Calculated properties

La$_2$NS (No. 140) | DFT (r2SCAN) | mean atomic volume 22.1 Å^3/atom
Li$_2$TiTeO$_6$ (No. 34) | DFT (r2SCAN) | mean atomic volume 10.4 Å^3/atom
Mg$_2$Sn$_2$P$_2$Te (No. 166) | r²SCAN+rVV10 | mean atomic volume 24.5 Å^3/atom
MgNi2H3 (Cmce) | DFT (r2SCAN) | mean atomic volume 7.6 Å^3/atom